Calculated properties

triclinic Li2Cu5Si4O14 (space group P-1), u: 7.8, double counting: following, bands: pbesol, kelvin: 600
functional: PBEsol+DMFT at 600 K with U = 7.8 eV, paramagnetic
largest persistent on-site moment along one axis in the paramagnetic DMFT solution: 0.85 μ_B
largest equal-time local moment ⟨m_z²⟩^(1/2) from dynamical mean-field theory (DMFT): 0.94 μ_B

YCuAl (space group P-62m)
functional: r2SCAN
magnetization M: 0.00 μ_B/atom

tetragonal Na2MnGeS4 (space group I-4)
functional: HSE06
calculated E_g^dir: 3.48 eV
calculated electronic band gap E_g with SOC included: 3.39 eV
density: 2.59 g/cm³
energy above the convex hull of competing phases: 7 meV per atom

CaNiN (space group P42/mmc), (103) surface, no spin
functional: r2SCAN
specific surface energy: 1.54 J/m²

Tb3Ni6Sn5 (space group Immm)
functional: r2SCAN
volume: 18.2 Å³ per atom

rock-salt TiC (space group Fm-3m)
functional: r2SCAN, Reuss's bound at 300 K
r2SCAN Reuss-averaged bulk modulus at 300 K: 253.9 GPa
lab value: bulk modulus = 240 GPa

tetragonal Ag2GaBSe4 (space group I-4)
functional: AFQMC on the volume (with the RPA's size correction)
bulk modulus from auxiliary-field quantum Monte Carlo: 71.7 GPa
AFQMC equilibrium volume: 21.58 Å³ per atom
AFQMC volume correction: -0.2 %

MgZnS2 (space group P-4m2), (112) surface
functional: r2SCAN+rVV10
specific surface energy: 0.72 J/m²